Calculated properties

| crystal | space group | case | functional | share of the lattice thermal conductivity that is tunnelling between modes at 300 K by the Boltzmann equation in a learned potential [%] | share of the heat-carrying phonons' scattering that is by four-phonon collisions at 300 K by the Boltzmann equation in a learned potential [%] | free path beyond which half of the heat is carried at 300 K by the Boltzmann equation in a learned potential [nm] | lattice thermal conductivity along a at 300 K by the Boltzmann equation in a learned potential [W/(m K)] | lattice thermal conductivity along b at 300 K by the Boltzmann equation in a learned potential [W/(m K)] | lattice thermal conductivity along c at 300 K by the Boltzmann equation in a learned potential [W/(m K)] |
|---|---|---|---|---|---|---|---|---|---|
| In6Se7 | P21/m | temperature: 300 | Boltzmann equation in PET-MAD, on a structure that the potential relaxed and DFT didn't | 39.00 | 14.0 | 6.3 | 0.47 | 0.89 | 0.40 |
| AlSe (aluminium monoselenide) | P6_3/mmc, No. 194 | temperature: 300 | Boltzmann equation in PET-MAD, on a structure that the potential relaxed and DFT didn't | 0.00 | 9.0 | 149.0 | 41.69 | 41.69 | 1.17 |